HSE06 hybrid DFT gives V_O near the a-Al2O3/a-In3GaZn2O8 interface (site with 1 Al, 1 Ga and 1 In neighbors in amorphous In3GaZn2O8, 0.1 Å away from interface 1) (remark: one site in one model; shallow levels aren't counted; a lower structure may be missing) a charge state stable throughout the band gap of amorphous In3GaZn2O8 of 2 e.